Computed values

monoclinic HfO2 (space group P21/c), Sc on Hf's site next to interstitial H, charge +1, spin 1/2, about C1 symmetry, nucleus: Hf with 7 O at 2.05 to 2.21 Å, 2.19 Å from the atom with the most spin; PBEsol on HSE06 geometries; Voronoi spin population of the atom -0.009 electrons
cassiterite (tin dioxide), Zn-on-Sn substitution next to a N-on-O substitution, charge +2, spin 1/2, about C1 symmetry, nucleus: Sn with 6 O at 1.99 to 2.26 Å, 3.17 Å from the atom with the most spin; DD-PBE0 on HSE06 geometries; Voronoi spin population of the atom 0.011 electrons
4H-SiC (space group P63mc), P on C's site next to vanadium (V, which isn't a vacancy) on Si's site, 4H polytype, charge 0, spin 1, on the quasi-cubic site of C and the quasi-cubic site of Si, about C3v symmetry, nucleus: V with 4 C at 1.99 to 2.47 Å and 1 P at 2.28 Å, part of the defect and with the most spin; DFT-HSE06; Voronoi spin population of the atom 1.767 electrons; atomic s spin population ρs (PAW sphere) 0.014 electrons; p-orbital spin population in the atom's PAW sphere 0.008 electrons; d-orbital spin population in the atom's PAW sphere 1.691 electrons
hexagonal lanthanum oxide (space group P-3m1), Hf-on-La substitution next to a Hf-on-La substitution, charge -1, spin 1/2, about C1 symmetry, nucleus: La with 7 O at 2.37 to 3.10 Å, with the most spin; DFT-HSE06 (remark: this charge is never the stable one; the cell is far too small for this state); Voronoi spin population of the atom 0.136 electrons; atomic s spin population ρs (PAW sphere) 0.002 electrons; p-orbital spin population in the atom's PAW sphere 0.005 electrons; d-orbital spin population in the atom's PAW sphere 0.053 electrons; f-projected spin magnetization within the atom's PAW sphere 0.013 electrons
diamond cubic Si (space group Fd-3m), Bi on Si's site next to Zn on Si's site, charge 0, spin 1/2, about Cs symmetry, nucleus: Bi with 3 Si at 2.61 to 2.63 Å and 1 Zn at 2.66 Å, part of the defect, 3.82 Å from the atom with the most spin; DD-PBE0 on HSE06 geometries (remark: probably depends on the cell's size); Voronoi spin population of the atom 0.009 electrons
HfSiO4 (space group I41/amd), La on Hf's site next to La on Hf's site, charge -1, spin 1/2, about C2h symmetry, nucleus: Hf with 8 O at 2.07 to 2.33 Å, 4.51 Å from the atom with the most spin, mean of 2 alike; r²SCAN on HSE06 geometries; Voronoi spin population of the atom -0.003 electrons
ordered Hf0.5Zr0.5O2 (space group Pc), F-on-O substitution next to an Al-on-Hf substitution, polar orthorhombic phase, Hf and Zr in alternate (001) planes, charge -1, spin 1/2, on the O site with 2 Hf and 1 Zr at a mean 2.11 Å, about C1 symmetry, nucleus: F with 1 Al at 1.93 Å, 1 Hf at 2.40 Å and 1 Zr at 2.56 Å, part of the defect, 2.56 Å from the atom with the most spin; DFT-HSE06; Voronoi spin population of the atom 0.010 electrons; atomic s spin population ρs (PAW sphere) 0.001 electrons; p-orbital spin population in the atom's PAW sphere 0.001 electrons
monoclinic zirconia, Sr-on-Zr substitution next to a Nb-on-Zr substitution, charge -2, spin 1/2, about C1 symmetry, nucleus: Nb with 7 O at 1.94 to 2.29 Å, part of the defect and with the most spin; DFT-HSE06; Voronoi spin population of the atom 0.750 electrons; atomic s spin population ρs (PAW sphere) 0.005 electrons; p-orbital spin population in the atom's PAW sphere 0.006 electrons; d-orbital spin population in the atom's PAW sphere 0.731 electrons